crystal; space group; theory; remark; conduction-band effective mass [m0]
BaBeAsH; P3m1; r2SCAN; -; 0.79
MgCdZn2Te4; R3m; PBEsol; -; 0.09
GaAl₄N₅; R3m; PBEsol; -; 0.38
B₆NP₅; Pmm2; r2SCAN; -; 0.36
Li₂MgZnH₆; R3; r2SCAN; -; 0.41
MgGaBi; F-43m; r2SCAN; -; 0.13
Mg₄S₂SeTe; C2/m; PBEsol; doubtful; 0.29
In₂PbGeI₄Br₂; Cm; r2SCAN; -; 0.49
Bi₄As₂Se₃O; Cm; HISS; doubtful; 0.24
Na₃LiSr₂Se₄; Cm; HSE06; -; 0.24
PdAs₂; C2/c; r2SCAN; -; 0.14
Sr₂BiI; R3̄m; LDA; -; 0.32
Ca₂SrTi₂O₇; I4/mmm; r2SCAN; -; 0.63
Sr₂YAgSe₄; P2/m; TASK; -; 0.49
LiLuSeTe; P3m1; r²SCAN+rVV10; doubtful; 0.74
Ga₂AlB₂As₅; R3m; TASK; -; 0.22